Computed values

At the r2SCANh level, InBiCa2O6 in R-3, rhombohedral shows a calculated electronic band gap of 2.47 eV.
According to hybrid DFT (HSE06), Ba3AsI3 in Pmmm, orthorhombic has a calculated electronic band gap of 1.80 eV.
At the hybrid DFT (HSE06) level, SnZnLa in P6_3/mmc, hexagonal shows a calculated electronic band gap of 0.00 eV.
At the hybrid DFT (HSE06) level, RuSeS in Pmn2_1, orthorhombic shows a calculated electronic band gap of 1.52 eV.
According to DFT (r2SCAN), Eu2IF3 in P-3m1, trigonal has a calculated electronic band gap of 1.60 eV.
According to DFT (r2SCAN), Ni3Ta10Ge3 in Fmm2, orthorhombic has a calculated electronic band gap of 0.00 eV.
At the hybrid DFT (HSE06) level, B9O in C2/m, monoclinic shows a calculated electronic band gap of 2.69 eV.
According to r2SCANh, BeBaGe2S6 in C2, monoclinic has a calculated electronic band gap of 3.48 eV.
At the hybrid DFT (HSE06) level, PtZnLa2O6 in R-3, rhombohedral shows a calculated electronic band gap of 3.53 eV.
At the hybrid DFT (HSE06) level, CuRbO in I4/mmm, tetragonal shows a calculated electronic band gap of 2.74 eV.
At the GW (G0W0 from r2SCAN) level, CaH(NH2) in I41md shows a calculated electronic band gap of 6.97 eV.
At the DFT (r2SCAN) level, Mn3S4 in C2/m, monoclinic shows a calculated electronic band gap of 0.00 eV.